First-principles data

a-InGaZnO (In:Ga:Zn = 4:2:3), O atom (bonded to 2 In and 1 Ga; 3.76 Å from the defect) at an O vacancy with one H 2.7 Å away (charge -1; as H on metal; the missing O was bonded to 1 In, 1 Ga and 1 Zn; the metals nearest to the vacant site are Zn at 1.8 Å, In at 1.8 Å, In at 2.8 Å, In at 2.9 Å and Ga at 3.1 Å)
functional: HSE06 on r2SCAN geometries
remark: such values missed their lab check; a learned potential made the glass; metals trap two of the electrons, and in HSE06 such forms are almost never as stable as charge +1
quadrupole coupling C_Q of ¹⁷O: 6.39 MHz

CF3 adsorbed on hydroxylated anatase TiO2(001) with 4.7 × 10¹⁴ terminal OH per cm², non-dissociative adsorption, θ = 0.78 nm⁻²
functional: RPBE-D3//r2SCAN+rVV10
remark: not checked against measurements; a self-trapped state could be lower; the gap nearly closes, so it's sensitive to the cell and method; the real surface's reconstruction is left out; at best metastable, as a reacted form is lower in r2SCAN+rVV10; a bond of the surface opens
adsorption energy (negative if bound): -1.79 eV

pristine (0001) facet of Ru, ordered monolayer of the thiol C18H38S (R-SH → RS* + ½ H2, R = octadecyl), Γ = 4.54 molecules nm⁻², 2/cell
functional: BEEF-vdW on rev-vdW-DF2 geometries
remark: not checked against measurements
reaction energy per molecule (from the uncoated surface and the gas, negative if favourable): -2.96 eV
work function of the uncoated surface: 5.23 eV

dissociation of adsorbed CCCH2CH2C(O)O into adsorbed CCCH2CHC(O)O and H on Ir(100)
functional: harmonic transition-state theory on RPBE//rev-vdW-DF2
log10 of the forward rate constant in s⁻¹ (200 °C): -0.2
log10 of the forward rate constant in s⁻¹ (300 °C): 2.0
log10 of the forward rate constant in s⁻¹ (400 °C): 3.6
log10 of the backward rate constant in s⁻¹ (300 °C, per site at unit coverages): 5.1

pristine tungsten (110) substrate, C atom (bonded to 2 C and N, and to W of the surface; C-C 1.42 to 1.46 Å, C-N 1.44 Å, C-surface W 2.43 Å) of intact adsorbed benzotriazole, surface coverage 0.88 nm⁻²
functional: r2SCAN on r2SCAN+rVV10 geometries
Bader charge of C (ground state): 0.16 e
Bader charge of C (with the core hole, counting its charge): -0.89 e
adsorbate's gain of Bader electrons with the core hole (which overstates the charge transfer): 0.88

SiH3N(CH3)2(ads) → N(CH3)2(ads) + SiH3(ads) on CoSi2(111) (Si termination, Co precoverage 5.4 nm⁻²), 1.12 nm² surface supercell
functional: optB88-vdW//rev-vdW-DF2
remark: the same calculation in rev-vdW-DF2 missed its lab check on clean surfaces' barriers; it binds differently on the clean surface; the clean surface's value is doubtful
energy of the transition state less that on the clean surface, both relative to the gas: -1.20 eV

reaction Si2H6* → SiH3SiH2* + H* on Rh(211) precovered with 1.7 hfac per nm², 1.78 nm² cell, hfac: hexafluoroacetylacetonate
functional: rev-vdW-DF2
remark: this method missed its lab check on clean surfaces' barriers; an adsorbed state may be short-lived; only a state on top of the layer, and a chemisorbed one may have been missed; it may split as it lands; the layer has a lower arrangement that the search missed; the search may have missed a lower arrangement of the layer; the saddle is mainly another motion than the bond's breaking
activation barrier from the adsorbed reactant: 0.15 eV

O vacancy near the interface of nitrided SiO2 on 4H-SiC(11-20), interface 1, depth 2.0 Å into a-SiO2, 2 silicon neighbors
functional: r2SCAN meta-GGA
remark: one site in one model; a metastable level in HSE06; the same calculation in HSE06 missed its lab check
transition level above valence band of 4H-SiC (+2/+1): 0.07 eV

first transition state in the aqueous cleavage of the Si-Si bond of Si(SiH3)2F-SiH3 (a cluster model of silicon) by water (helped by H3PO4), 3 further explicit waters, etchant at 1 mol/L, associative path; at this point: Si-O forms and 2 H transfers
functional: B3LYP-D4/C-PCM
Si-Si distance (bond to the leaving group): 2.354 Å
magnitude of the imaginary frequency: 732 cm-1
Si-O distance (forming bond): 1.851 Å
angle between the forming bond and the bond to the leaving group: 97 degrees

CH3CH2CH3 on the Al-terminated (110) surface of D0₂₃ ZrAl3
functional: rev-vdW-DF2
C-C bond length within the adsorbate: 1.53 Å

Cl-covered Re(0001) (3.8 Cl atoms per nm² on the terrace), etch step *ReCl2 + *Cl → ReCl3(g) (the Re is an adatom, and takes Cl from the terrace), surface unit cell of 1.05 nm²
functional: RPBE//r2SCAN+rVV10
remark: not checked against measurements; a lower path may exist; the open-shell product is less sure; the products lie above the transition state; the saddle covers only part of the step; the saddle may be that of another motion
overall barrier (largest rise from any state to a later one, desorption included): 4.14 eV

Si3N4 on the polar planes of Al0.25Ga0.75N, Si dangling bond (backed by three N) (charge +1; 4.9 Å into the amorphous Si3N4 from the interface at the N face (000-1) of Al0.25Ga0.75N; nearest its centre are Si at 0.0 Å, N at 1.6 Å and N at 1.6 Å) in a stack
functional: PBEsol on HSE06 geometries
remark: atoms' shifts narrowly missed their lab check; one small model of the interface
initial-state N 1s binding-energy shift caused by the defect (one atom 2.7 Å from the defect's centre): 0.76 eV
initial-state Si 2p binding-energy shift caused by the defect (one atom 2.8 Å from the defect's centre): 0.55 eV
initial-state Si 2p binding-energy shift caused by the defect (one atom 2.9 Å from the defect's centre, the lower in value of 2 sorts there): 0.66 eV
initial-state Si 2p binding-energy shift caused by the defect (one atom 2.9 Å from the defect's centre, the higher in value of 2 sorts there): 0.74 eV
initial-state N 1s binding-energy shift caused by the defect (one atom 3.0 Å from the defect's centre): 0.57 eV
initial-state N 1s binding-energy shift caused by the defect (one atom 3.1 Å from the defect's centre): 0.57 eV

α-cristobalite SiO2(101) with 4.9 single silanols per nm², band of the S-H stretch of weakly hydrogen-bonded SH bonded to Mo (one mode per cell) at the reacting site after the step O-MoOCl3* + H2S → O-MoOCl2(SH)* + HCl (earlier: MoOCl4 binds at O-H and loses Cl as HCl), 1.6 nm² cell
functional: r2SCAN+rVV10
remark: such values missed their lab check in r2SCAN+rVV10; the product may have lower forms; rough for a hydrogen-bonded group
anharmonic wavenumber (Morse estimate): 2518 cm-1

an extra Ir atom in amorphous MgAl2O4, charge 0, mean over cells' lowest sites
functional: DD-PBE0 on r2SCAN geometries
remark: not checked against measurements; a learned potential made the glass
solution energy (against a free Ir atom): -1.77 eV

O vacancy near the o-HfO2(100)/a-SiO2 interface, 1.9 Å into the amorphous SiO2 from interface 1, at a site bonded to 2 Si, Fermi level at the VBM of orthorhombic HfO2, against O2 molecules
functional: HSE06 hybrid DFT
remark: one site in one model; the defect moves or rebonds away from this site; not converged with the cell's size; not checked against measurements
formation energy (charge +2): 0.19 eV

gas-phase reaction Hf(MeCp)2(CH3)2 + SiF(OH)(OSiH3)2 → Hf(OSiF(OSiH3)2)(MeCp)2(CH3) + CH4, second reactant: a molecular model of a silanol beside a fluoride; surface modeled: silica
functional: transition-state theory with Eckart tunneling on PBE0-D3(BJ)//ωB97X-D3(BJ)
remark: not checked against measurements; overstated, as the saddle lies below the reactants
log10 of the rate constant in cm³ molecule⁻¹ s⁻¹ (100 °C, high-pressure limit): -18.2
log10 of the rate constant in cm³ molecule⁻¹ s⁻¹ (200 °C, high-pressure limit): -18.2
log10 of the rate constant in cm³ molecule⁻¹ s⁻¹ (300 °C, high-pressure limit): -18.2
log10 of the rate constant in cm³ molecule⁻¹ s⁻¹ (400 °C, high-pressure limit): -18.1

one-layer GaInS2Se sheet isostructural with α-In2Se3, atomic layers S-Ga-Se-In-S counted from the bottom, energy zero: polar form, fourfold metal down, structure: polarization reversed, lattice relaxed for this structure
functional: r2SCAN meta-GGA
remark: not checked against measurements
energy relative to the polar form: 418.52 meV per 5-atom cell

vacuum-separated HfO2 (001) slab containing 6 cation planes and constructed from the tetragonal structure (space group P42/nmc), planes indexed using lattice constants 3.6, 3.6, 5.2 Å, after adsorption of 2 HCl on each face of the 25 Å² cell
functional: PBEsol on r2SCAN+rVV10 geometries
remark: not checked against measurements; the bare film is only metastable
energy change from the bare film (per HCl taken up, negative if favorable): -1.285 eV

CuAu-I ordered InGaAs2 [P-4m2], Be on Ga's site next to interstitial H, In and Ga in alternate (001) planes (the real alloy is mostly random), charge 0, Cs symmetry, local vibrational mode: the 2nd highest of 6
functional: PBEsol at r2SCAN's lattice
remark: the cell may be too small
harmonic wavenumber (64-site cell, one k-point): 532 cm-1

Σ5 (310)[001] symmetric tilt CSL boundary in L1₂ Al3Sc with Al substituted by Mo, Γ = 1/1.06 atoms/nm²
functional: r2SCAN meta-GGA
remark: not checked against measurements
Rice-Wang change in the work of separation per solute atom (negative if embrittling) (solute at its most stable site on either fracture surface): 1.01 eV
change in the work of separation per area (solute at its most stable site on either fracture surface): 0.15 J/m²
free-surface segregation energy from a substitutional site in bulk Al3Sc (negative if bound) (solute at its most stable site on either fracture surface): -0.57 eV

adsorbed N atom on the mixed Al–Co termination of CoAl(110) in the presence of preadsorbed O (14.3 atoms nm⁻²), 0.91 nm² surface supercell
functional: r2SCAN+rVV10//rev-vdW-DF2
remark: the same calculation in rev-vdW-DF2 missed its lab check on clean surfaces; the surface itself rearranges; the energy of spin polarization is rev-vdW-DF2's; the layer rearranges into a lower form than its reference; an adsorbed state may be short-lived; may include a further rebuilding of the surface; the layer is metastable; the slab's lower magnetic state isn't used
formation energy (against NH3(g) and H2(g)): 0.15 eV

corundum (alumina), gallium–lanthanum defect pair (Ga(Al)–La(Al)), charge +2, spin 1, about C1 symmetry, nucleus: Al with 6 O at 1.78 to 2.24 Å, 6.63 Å from the atom with the most spin
functional: HSE06 hybrid DFT
remark: the isotropic part lacks core polarization
principal ²⁷Al hyperfine value (smallest in size): -9.58 MHz
principal ²⁷Al hyperfine value (middle in size): -9.95 MHz
principal ²⁷Al hyperfine value (largest in size): -10.4 MHz

interstitial N at the Σ5 (310)[001] symmetric tilt grain boundary in fluorite NiSi2, most stable site, one solute atom per 0.92 nm²
functional: r2SCAN meta-GGA
Voronoi volume of the N solute: 12.9 Å³

the gas-phase ion-pair formation e⁻ + Ni(OH)(dmap) → Ni(dmap)⁺ + OH⁻ + e⁻, dmap: 1-dimethylamino-2-propoxo
functional: r2SCAN-D4//ωB97X-D3(BJ)
remark: not checked against measurements
thermochemical threshold energy at 0 K: 8.88 eV

an O vacancy with added H near the interface of SiO2 on the polar faces of GaN, 5.8 Å into the amorphous SiO2 from interface 1, the Ga face, (0001), of GaN against SiO2
functional: TASK
remark: one site in one model; one charge is only metastable; the same calculation in HSE06 missed its lab check
transition level above valence band of GaN (+1/0): 3.22 eV

HZO [Pc, no. 7], yttrium–vacancy defect pair (Y(Zr)–v(O)), O site, 1 Hf + 2 Zr neighbours at a mean 2.11 Å, net moment 0 μB at charge -1 and 1 μB at charge -2, metastable form at charge -1
functional: HISS
remark: one charge is never the lowest (negative U); the pair isn't bound at some charges; such values missed their lab check
vertical photoionization energy (electron release from charge -2): 1.40 eV

bare TiN(100) modified by 3:1 Cl-for-N replacement (1.4/nm²), recoil ejection of TiCl from the surface, collective kick of the TiCl unit (shared ligands in) along the surface normal, outward, 4 Ti–N and 3 Cl–Ti bonds to the surface, Ti at −2.53 Å relative to the highest atom, 0.71 nm² cell, 0 K
functional: r2SCAN meta-GGA
remark: not checked against measurements
frozen-atom removal energy (to take neutral TiCl far away with every atom frozen): 9.30 eV

second transition state for Hf–O bond cleavage in Hf(OH)3-OHf(OH)3 (HfO2 cluster model) by H3PO4 in aqueous solution, no further explicit waters, etchant at 1 mol/L, a path on which the metal first binds the new group; at this point: H transfer
functional: ωB97M-V/SMD//B3LYP-D4
Hf-O Wiberg bond order (bond to the leaving group): 0.86
intrinsic atomic orbital charge on the central Hf: 1.81 e
intrinsic atomic orbital charge on the leaving O: -0.83 e

antipolar orthorhombic (Pbca) Hf0.5Zr0.5O2 doped with 6.25 cat.% Tb, charge-compensated by oxygen vacancies on 1.56% of the O sites, zero stress, one Hf15Zr15Tb2O63 special quasirandom structure (SQS)
functional: DFT-LDA
remark: not checked against measurements
energy relative to the polar Pca21 phase: -11.7 meV per formula unit

the first transition state in the aqueous cleavage of the Si-C bond of Si(OH)3-CF3 (a cluster model of a low-k film, as made or after a plasma) by F⁻, 3 further explicit waters, etchant at 1 mol/L, associative path; at this point: Si-F forms
functional: ωB97M-V/SMD//B3LYP-D4
Si-C Wiberg bond order (bond to the leaving group): 0.65
intrinsic atomic orbital charge on the central Si: 1.75 e
intrinsic atomic orbital charge on the leaving C: 0.56 e
Si-F Wiberg bond order (forming bond): 0.18

pristine aluminum (111) substrate, surface Al atom (bonded to 9 Al, and to Si of the adsorbate; level with the adsorbate-free surface's top heavy atom) beside the adsorbed product of the step SiH2Cl* → SiH2* + Cl* (earlier: SiH2Cl2 dissociates at its bond to Cl), surface coverage 0.91 nm⁻²
functional: r2SCAN ΔSCF on r2SCAN+rVV10 geometries
remark: its lab check passed, but had no case like this; the product may have lower forms
core-level Al 2p3/2 binding energy (from the Fermi level, calibrated to one measured line): 72.89 eV
core-level Al 2p3/2 binding-energy shift (relative to the substrate's own line): 0.24 eV
initial-state part of the Al 2p3/2 shift (relative to the substrate's own line): 0.26 eV
final-state (screening) part of the Al 2p3/2 shift (relative to the substrate's own line): -0.02 eV

zinc-blende gallium arsenide [F-43m, no. 216], carbon–tin defect pair (C(As)–Sn(Ga)), in the q = 0 charge state
functional: r2SCAN meta-GGA
remark: such values missed their lab check; one k-point can split like atoms by about 0.3 eV
initial-state As 3d binding-energy shift from the perfect crystal (mean over 3 atoms 3.3 Å from the defect's centre): 0.22 eV
initial-state As 3d binding-energy shift from the perfect crystal (mean over 5 atoms 4.0 Å from the defect's centre): -0.05 eV
initial-state As 3d binding-energy shift from the perfect crystal (mean over 3 atoms 4.8 Å from the defect's centre): -0.08 eV